Q: What does HISS + transition-state theory with a kT/h prefactor give for a Si dangling bond (backed by two O and one Si) near the interface of SiO2 on Si(001) (model 2) (0.9 Å into the amorphous SiO2 from interface 1, total charge 0, reaction: Si-H + NH3 → Si-NH2 + H2) (remark: one path at one site in one model; not checked against measurements)?
A: The log10 of the ZPE-corrected forward rate constant in s⁻¹ at 125 °C is -3.5, the log10 of the ZPE-corrected forward rate constant in s⁻¹ at 400 °C is 3.4, the log10 of the backward rate constant in s⁻¹, including ZPE correction, at 125 °C is 1.1 and the log10 of the backward rate constant in s⁻¹, including ZPE correction, at 400 °C is 6.2.

Task: estimate the RPBE + transition-state theory with a kT/h prefactor result for near-interface V_O, SiO$_{2}$ on the polar faces of Al$_{0.25}$Ga$_{0.75}$N (1.1 Å into the amorphous SiO2 from interface 2, the N face, (000-1), of Al0.25Ga0.75N against SiO2, total charge 0, reaction: Si-Si + a free H atom → Si• + H-Si, or a bridge of H) (remark: one path at one site in one model; not checked against measurements).
Answer: log10 of the ZPE-corrected forward rate constant in s⁻¹ at 125 °C 9.6, log10 of the ZPE-corrected forward rate constant in s⁻¹ at 400 °C 11.2, log10 of the backward rate constant in s⁻¹, including ZPE correction, at 125 °C -3.1 and log10 of the backward rate constant in s⁻¹, including ZPE correction, at 400 °C 3.7

Task: estimate the RPBE + transition-state theory with a kT/h prefactor result for an O vacancy near the interface of SiO$_{2}$ on 4H-SiC, polar (0001)/(000-1) faces (3.1 Å into the amorphous SiO2 from interface 1, the Si face, (0001), of 4H-SiC against SiO2, total charge 0, reaction: Si-Si + HF → Si-F + H-Si) (remark: one path at one site in one model; not checked against measurements).
Answer: log10 of the ZPE-corrected forward rate constant in s⁻¹ at 125 °C 7.3, log10 of the ZPE-corrected forward rate constant in s⁻¹ at 400 °C 9.8, log10 of the backward rate constant in s⁻¹, including ZPE correction, at 125 °C -15.1 and log10 of the backward rate constant in s⁻¹, including ZPE correction, at 400 °C -3.4

Task: estimate the HSE06+D3(BJ) + transition-state theory with a kT/h prefactor result for an intact O site in the near-interface region of amorphous Al$_{2}$O$_{3}$ on SnO(001) (6.0 Å into the amorphous Al2O3 from interface 1, total charge +1, reaction: O-H → H on another O, sought towards the channel's middle) (remark: one path at one site in one model; not checked against measurements).
Answer: log10 of the ZPE-corrected forward rate constant in s⁻¹ at 125 °C 6.6 and log10 of the ZPE-corrected forward rate constant in s⁻¹ at 400 °C 9.4

Q: What does RPBE + transition-state theory with a kT/h prefactor give for oxygen vacancy (V_O) close to the interface between amorphous Al$_{2}$O$_{3}$ and amorphous InGa$_{3}$Zn$_{2}$O$_{8}$ (2.3 Å into the amorphous InGa3Zn2O8 from interface 2, total charge 0, reaction: the O vacancy + H2 → 2 H on its cations) (remark: one path at one site in one model; only one step of a longer route, starting from an intermediate; not checked against measurements)?
A: The log10 of the ZPE-corrected forward rate constant in s⁻¹ at 125 °C is 6.6, the log10 of the ZPE-corrected forward rate constant in s⁻¹ at 400 °C is 9.4, the log10 of the backward rate constant in s⁻¹, including ZPE correction, at 125 °C is -2.2 and the log10 of the backward rate constant in s⁻¹, including ZPE correction, at 400 °C is 4.2.

Q: What does HISS + transition-state theory with a kT/h prefactor give for a Ge2Si≡Si• center near the interface of HfO$_{2}$/SiO$_{2}$ with Si$_{0.75}$Ge$_{0.25}$(001) coherently strained to Si (0.6 Å into the Si0.75Ge0.25 from interface 4, the lower (001) face of Si0.75Ge0.25 against SiO2, total charge 0, reaction: Si-H + H2O → Si-OH + H2) (remark: one path at one site in one model; not checked against measurements)?
A: The log10 of the ZPE-corrected forward rate constant in s⁻¹ at 125 °C is -8.4, the log10 of the ZPE-corrected forward rate constant in s⁻¹ at 400 °C is 0.6, the log10 of the backward rate constant in s⁻¹, including ZPE correction, at 125 °C is -11.7 and the log10 of the backward rate constant in s⁻¹, including ZPE correction, at 400 °C is -1.4.

Task: estimate the r2SCAN + transition-state theory with a kT/h prefactor result for Si dangling bond with two Si and one O back bonds near the Si(001)/HfO$_{2}$ interface (0.4 Å into the Si from interface 1, the upper (001) face of Si against HfO2, total charge 0, reaction: Si-H → bare Si + H in a nearby bond) (remark: one path at one site in one model; the same calculation in HSE06 missed its lab check).
Answer: log10 of the ZPE-corrected forward rate constant in s⁻¹ at 125 °C -21.0 and log10 of the ZPE-corrected forward rate constant in s⁻¹ at 400 °C -6.9

Q: What does HSE06 + transition-state theory with a kT/h prefactor give for a regular N atom near the interface of Si4O5N2 on Si(001) (0.1 Å into the amorphous Si4O5N2 from interface 2, total charge +1, reaction: H in a bond of the channel → H on the interface's N) (remark: one path at one site in one model; the reactants have a lower arrangement; not checked against measurements)?
A: The log10 of the ZPE-corrected forward rate constant in s⁻¹ at 125 °C is -3.6 and the log10 of the ZPE-corrected forward rate constant in s⁻¹ at 400 °C is 3.4.